Compound	Space group	Case	Method	Result
(1 0 0)-oriented Se2O5 surface	P21/c	-	r2SCAN+rVV10	surface formation energy 0.13 J/m^2
Ta3Co2PtAu	Cmmm	(110) surface	r2SCAN meta-GGA	surface formation energy 2.21 J/m^2
Cd2Sr2As2S	R-3m	-	HSE06 hybrid DFT	calculated band gap 1.61 eV
Pt4IrCo4	C2/m	-	r2SCAN meta-GGA	magnetic moment per atom 1.13 Bohr magnetons per atom